## bare bixbyite In2O3(111), ligand transfer O* + PCl3 → O-PCl2* + Cl*, which hands Cl to a top In atom (originally bonded to 5 O), 1.78 nm² cell
r²SCAN+rVV10 results
remark: the ligand ends on another atom; the product has a lower form
Cl-In distance of the target bond in the product: 4.21 angstrom
bond length of the newly formed P–O bond in the product state: 1.58 angstrom

## 2H-MoS2 (P63/mmc) with O on 2.08% of the S sites (7.7×10²⁰ cm⁻³), bulk layered crystal, periodic array of neutral dopants, at the undoped r2SCAN+rVV10 lattice, no spin-orbit coupling
r²SCAN on r²SCAN+rVV10 geometries results
remark: not checked against measurements
shift with doping of the lowest-lying state of the split conduction band minimum (CBM): -0.019 eV
Bloch spectral weight of the lowest-lying level of the split CB edge: 9 %
conduction band edge shift ΔEc on doping (second-lowest split level): 0.036 eV
spectral weight of the first excited sublevel of the split conduction band minimum (CBM): 88 %

## gaseous Ti(CF3)4, name: tetrakis(trifluoromethyl)titanium
r²SCAN-D4//ωB97X-D3(BJ) results
remark: not checked against measurements; DFT may falsely share the charge between the ion's pieces
IE_ad (cation made up of loosely associated fragments): 4.22 eV

## hydroxylated monoclinic HfO2(-111), with 2.3 terminal OH and 2.3 bridging OH per nm², surface O atom (bonded to H and Hf, and to Si of the adsorbate; donating an H bond to O; 0.1 Å below the adsorbate-free surface's top heavy atom) beside intact adsorbed SiBr4, coverage 0.76 per nm²
r²SCAN+rVV10 results
remark: partly dissociated, with a bond stretched by over 18%; at best metastable, as a reacted form is lower
d(O–H): 0.97 angstrom
d(O–Hf): 2.36 angstrom
length of the O-Si bond to the adsorbed species: 1.71 angstrom
H-to-acceptor separation in the H bond donated to oxygen: 2.04 angstrom

## Mo [Im-3m], ordered alloy formed by replacing 1 out of every 16 Mo atoms with Te, neutral Mo₁₅Te supercell, space group Pm-3m, uniaxial tension along [100], transverse stresses relaxed
r²SCAN results
transverse strain ε⊥ orthogonal to [010] and the load under an applied tensile strain of 13.4%: -4.0 %
transverse strain ε⊥ orthogonal to [010] and the load under an applied tensile strain of 15%: -4.6 %
transverse strain ε⊥ orthogonal to [010] and the load under an applied tensile strain of 17.5%: -5.7 %

## NbAl₃ [I4/mmm], B at a vacancy trap on the Al sublattice, most stable Al vacancy site, B with 4 Nb and 8 Al neighbors
r²SCAN results
remark: not checked against measurements
vacancy trapping energy of interstitial boron neglecting zero-point energy (positive when trapping is favorable): 2.16 eV
E_bind(B_i–vacancy) incl. ZPE (attraction positive): 2.24 eV

## C dangling bond with three Si back-bonds where N replaces the C, near an Al₂O₃/4H-SiC(0001) interface, depth 1.0 Å in the 4H-SiC, Al₂O₃ on C-face (000-1), interface 2
r²SCAN results
remark: one site in one model; shallow levels aren't counted
equilibrium defect charge for any Fermi-level position in the band gap of 4H-SiC: 0.00 e

## InN, Ti_In defect, charge state +1, free-carrier scattering neglected, defect concentration 1 × 10²⁰ cm⁻³
HSE06 (partly with r²SCAN force constants) + T-matrix and Boltzmann transport results
remark: the same calculation in r2SCAN missed its lab check on dopants that give free carriers; from a small supercell, whose images affect the defect strongly
mean rate of pure mass-difference scattering of phonons by defects at 0.5 THz: 0.0060 ns⁻¹
mean rate of pure mass-difference scattering of phonons by defects at 1 THz: 0.092 ns⁻¹
mean rate of pure mass-difference scattering of phonons by defects at 1.5 THz: 0.45 ns⁻¹
mean rate of pure mass-difference scattering of phonons by defects at 2 THz: 1.4 ns⁻¹
mean rate of pure mass-difference scattering of phonons by defects at 3 THz: 13 ns⁻¹
mean rate of pure mass-difference scattering of phonons by defects at 4 THz: 34 ns⁻¹

## amorphous In-Zn oxide (In:Zn = 1:3), O atom (neighbours Zn at 1.97 Å (which has 4 O), Zn at 2.01 Å (4 O), In at 2.10 Å (5 O), In at 2.34 Å (6 O)), defect-free, quenched sample 5
r²SCAN results
remark: not checked against measurements; a learned potential made the glass
initial-state contribution to the O 1s binding energy shift from the average over O atoms in the defect-free film: -0.05 eV

## Pca2₁ HfO₂ with Mg on 6.25% and Ta on 12.5% of the cation sites, zero pressure, single Hf₂₆Ta₄Mg₂O₆₄ SQS realization, lowest switching path found with all atoms free to move independently, 32 f.u.
HSE06 on r²SCAN+rVV10 geometries results
remark: the saddle is unconfirmed
computed Eg (at the transition state): 5.6 eV

## individual Hf adatom at the Al(111) B-step with triangular microfacets
r²SCAN+rVV10 results
remark: this method missed its lab check on barriers; the adatom is metastable, as it's lower once it enters or rearranges the surface
Ea for hopping on the upper terrace: 0.232 eV
hopping activation energy along the base of the step: 0.214 eV
activation energy for hopping down over the step edge, starting at the upper edge: 1.040 eV
excess energy of the hop-down transition state over the terrace-hop transition state: 1.068 eV
push-out barrier for step descent, from the upper edge: 0.037 eV
Ehrlich–Schwoebel barrier for exchange (step-descent saddle energy minus terrace saddle energy): 0.065 eV

## gaseous GeCl2(OH), name: dichloro(hydroxo)germanium
binary-encounter-Bethe (BEB) theory on G0W0 levels//ωB97X-D3(BJ) results
remark: this method missed its lab check
maximum total ionisation cross section by electron impact: 11.8 Å²

## hydroxyl-terminated wurtzite ZnO(0001) with bridging OH at a surface density of 5.6 nm⁻², surface O atom (bonded to H and Zn; accepting an H bond from O; 0.6 Å above the adsorbate-free surface's top heavy atom) beside reacted B2H6 (rearranged), adsorbate coverage of 0.92 per nm²
r²SCAN ΔSCF on r²SCAN+rVV10 geometries results
remark: its lab check passed, but had no case like this; the slab has an unscreened polarization field; the slab's own field lowers the top's lines by roughly 0.2 eV against the substrate's; other products may be lower
O 1s binding energy (referenced to the vacuum level of the adsorbate-free surface, calibrated to one measured line): 534.39 eV
O 1s binding energy shift relative to the substrate peak: 1.11 eV
ΔBE_initial(O 1s) vs. substrate peak: -0.30 eV

## hydroxylated (101) face of α-cristobalite SiO₂ with 4.9 OH nm⁻² present as single silanols, band of the rock of CH3 bonded to N (mixed with the antisymmetric deformation of CH3 bonded to N; the highest in wavenumber of 3 such; 3 modes per cell) at the reacting site after the step La-O-H* + Hf(NMe2)4 → La-O-Hf(NMe2)3* + HNMe2 (earlier: LaCp3 binds at O-H and loses Cp as CpH, then H2O replaces the grafted group's Cp with OH, releasing CpH (twice)), 1.6 nm² surface cell
PBEsol results
remark: not checked against measurements; another conformer than in r2SCAN+rVV10; other bonds also changed, which the equation doesn't show; the product may have lower forms; rough, from few k-points
per-cell infrared absorption intensity summed over x and y in the surface plane: 120 km/mol

## NH₂/NH-terminated β-Si₃N₄(0001) (6.0 and 6.0 nm⁻², respectively), reaction N-SiH2(NEt2)* + N2H4 → N-SiH2(NHNH2)* + HNEt2 (co-reactant's ligand exchange; following N-H* + SiH2(NEt2)2 → N-SiH2(NEt2)* + HNEt2; the grafted Si is bonded to one NH of the surface), cell area 1.50 nm²
r²SCAN+rVV10 results
remark: this method missed its lab check on barriers
E_act (adsorbed reactants → TS): 1.48 eV
ΔE‡ relative to separated reactants: 1.01 eV
backward activation energy from the adsorbed product complex: 1.36 eV
overall activation energy (maximum energy increase from any state to any later state, including desorption): 1.48 eV

## intermediate in the aqueous cleavage of the Si-Si bond of SiH2(SiH3)-SiH3 (a cluster model of silicon) by water, 6 further explicit waters, in pure water, direct path with no adduct; at this point: with the bond broken and a new group on the center
ωB97M-V/SMD//B3LYP-D4 results
intrinsic atomic orbital partial charge on the central silicon atom: 0.83 e
intrinsic atomic orbital (IAO) charge of the departing silicon: -0.18 e
Si-O Wiberg bond order (new bond): 0.74

## amorphous Ga-Zn-O with Ga:Zn = 2:1, O atom (bonded to 3 Ga; 3.05 Å from the defect) at interstitial H (charge +1; as a hydroxyl; nearest metals Ga at 2.4 Å, Ga at 2.6 Å, Zn at 2.6 Å, Ga at 2.6 Å and Zn at 3.2 Å)
HSE06 on r²SCAN geometries results
remark: such values missed their lab check; a learned potential made the glass
¹⁷O quadrupolar coupling constant C_Q: 4.45 MHz

## HfZrO4 [Pc], C on O's site next to Si on Hf's site, polar orthorhombic phase, Hf and Zr in alternate (001) planes, charge -1, spin 1/2, on the O site with 2 Hf and 2 Zr at a mean 2.19 Å, about C1 symmetry, nucleus: O with 2 Zr at 2.03 to 2.12 Å and 1 Hf at 2.04 Å, 2.48 Å from the atom with the most spin
HSE06 results
remark: this charge is never the stable one
¹⁷O principal hyperfine coupling constant (smallest in magnitude): -32.3 MHz
intermediate-magnitude principal value of the ¹⁷O hyperfine tensor: -32.5 MHz
principal component of A(¹⁷O) with the largest absolute value: -61.6 MHz
core contribution to the ¹⁷O Fermi contact term: 7.47 MHz

## amorphous multicomponent oxide with In, Ga and Zn cations in a mole ratio of 1:4:1, O atom (neighbours Ga at 1.91 Å (which has 5 O), In at 2.06 Å (5 O), In at 2.15 Å (5 O); 3.54 Å from the defect) at an O vacancy (charge 0; the missing O was bonded to 1 In, 2 Ga and 1 Zn; nearest metals Ga at 1.5 Å, Zn at 1.8 Å, In at 2.3 Å, Ga at 2.8 Å and Zn at 3.1 Å), broadened by 1 eV, energy scale aligned to the experimental peak of ZnO
r²SCAN with a full core hole results
remark: such values missed their lab check; a learned potential made the glass
rising-edge energy at 0.25 Mb in the O K-edge absorption spectrum: 531.36 eV
center of gravity of the O K-edge absorption from 528 to 548 eV: 538.96 eV
energy of the 1st of 2 peaks in the oxygen K-edge X-ray absorption spectrum: 532.7 eV
O K-edge XAS peak position (peak 2 of 2): 540.2 eV

## a shorted capacitor of wurtzite Al0.67Sc0.33N (0001) between Ru(0001) electrodes, 8 cation planes thick, ordered alloy with zigzag chains of the rarer cation, hcp Ru strained to fit the film, abrupt single-domain model, with 1/3 N added for each outermost cation at its top interface, at the top electrode
PBEsol on r²SCAN+rVV10 geometries results
remark: the same calculation in r2SCAN+rVV10 missed its lab check; includes any change in the interface's bonding
n-type SBH difference between polarization states (away from minus toward the electrode): 0.04 eV

## rock salt GaN with Sr on 4.17% of the cation sites and Ge on 4.17% of the cation sites, stress-free, one quasi-random Ga44Sr2Ge2N48 cell
HSE06 on r²SCAN+rVV10 geometries results
remark: not checked against measurements
ΔE_VBM with respect to the wurtzite phase (aligned at anion sites): 0.03 eV
ΔEc relative to wurtzite (anion-aligned): -1.34 eV

## the aqueous cleavage of the Ga-P bond of Ga(OH)2(H2O)-PH2 (a cluster model of GaP) by H3PO4, 4 further explicit waters, etchant at 1 mol/L, a path on which the metal first binds the new group
ωB97M-V/SMD//B3LYP-D4 results
remark: this method missed its lab check; in ωB97M-V/SMD it lies below a neighboring minimum, so is no barrier from that side; includes the metal's uptake of water; the metal may hold too few waters
ΔG(TS3, Ga–P cleavage) vs. separated reactants at 25 °C: -22.6 kJ mol⁻¹

## H_i near the a-Al₂O₃/1L-MoS₂ interface, 0.4 Å into monolayer MoS₂ from interface 1, bonded to 1 O in charge state +1 and to 1 S in charge state -1
TASK results
remark: one site in one model; includes a wider rearrangement of the stack; its depth differs with its charge; the same calculation in HSE06 missed its lab check
effective Hubbard correlation energy U of the defect at charge 0: -2.32 eV

## InN in the P63mc structure containing 8.9×10²⁰ tellurium impurities per cubic centimeter on 2.78% of the nitrogen lattice positions, periodically doped with neutral impurities, r2SCAN cell parameters from before doping, excluding SOC
TASK on r²SCAN geometries results
remark: not checked against measurements
EF − E_CBM of the pure host at equal electron concentration with a homogeneous compensating background charge: 1.546 eV

## C2H4 adsorbed on fluorinated anatase TiO2(101), with 5.2 terminal F and 5.2 bridging F per nm², coverage 0.86 per nm², intact
ωB97M-V//r²SCAN+rVV10 results
remark: not checked against measurements
E_slab+ads − E_slab − E_ads,free: -0.22 eV

## OsSi [Pm-3m], free-standing 1.1 nm thick (111) film, 13 atomic layers, both faces Si-terminated, 300 K, current along [1-21]
r²SCAN results
remark: not checked against measurements
ballistic conductance divided by width (Gb/W): 8.18 G₀/nm
ballistic conductance normalised to cross-sectional area: 0.575 ×10¹⁵ S/m²
area-normalized ballistic conductance relative to bulk: 1.24
σ/σ_bulk (same constant τ): 0.928

## reaction Co(iPr-dad)2(g) + SiH3N(CH3)2(g) → CoSi(s) + iPr-dad(g) + CH3CH(CH3)NCCHNC(CH3)CH3(g) + CH3NCH2(g) + 3 H2(g), iPr-dad: 1,4-diisopropyl-1,4-diazabutadiene
r²SCAN+rVV10//rev-vdW-DF2 results
remark: this method missed its lab check, putting depositions too far uphill
reaction energy without zero-point or thermal corrections: 3.07 eV
ΔrG at 200 °C, pi = 1 bar for every gas: -0.28 eV
ΔrG at 300 °C, pi = 1 bar for every gas: -0.86 eV
ΔrG at 400 °C, pi = 1 bar for every gas: -1.45 eV

## activated complex in the gas-phase protolytic reaction between TaCl₅ and CH₃CH₂OH that yields Ta(CH₃CH₂O)Cl₄ and HCl, singlet-state reaction
ωB97X-D3(BJ) results
r(H–Cl) for the bond being formed: 1.43 angstrom
Mayer bond order between the bond-forming H and Cl atoms: 0.68

## m-ZrO₂, Hf_Zr-Y_Zr pair, charge +1, spin 1, about C1 symmetry, nucleus: Hf with 7 O at 2.04 to 2.26 Å, part of the defect, 3.83 Å from the atom with the most spin
PBEsol on HSE06 geometries results
atomic spin population (Voronoi partitioning): 0.000 electrons

## the gas-phase protolysis WOCl4 + HBr → WOBrCl3 + HCl
CCSD(T)//ωB97X-D3(BJ) results
remark: the same calculation in ωB97M-V missed its lab check on activation energies; its basis overbinds saddles with such heavy atoms, so the barrier is probably too low
enthalpy of activation at 298 K (singlet pathway, from separated reactants): 34.2 kJ mol⁻¹

## reaction TiCpCl3(g) + 7/4 N2H4(g) → TiN(s) + CpH(g) + 3/4 N2(g) + 3 HCl(g) + NH3(g)
optB88-vdW//rev-vdW-DF2 results
remark: this method missed its lab check, putting depositions too far uphill
reaction energy without zero-point or thermal corrections: -0.15 eV
ΔrG at 200 °C, pi = 1 bar for every gas: -2.53 eV
ΔrG at 300 °C, pi = 1 bar for every gas: -2.92 eV
ΔrG at 400 °C, pi = 1 bar for every gas: -3.31 eV

## intact Si-O bond near the SiO₂/4H-SiC interface on the (11-20) face, 0.2 Å into the 4H-SiC from interface 1, total charge 0, reaction: Si-O + H2O → Si-OH + H-O
r²SCAN+rVV10 results
remark: one path at one site in one model; may include a change elsewhere in the stack; not checked against measurements
barrier for the forward reaction: 3.47 eV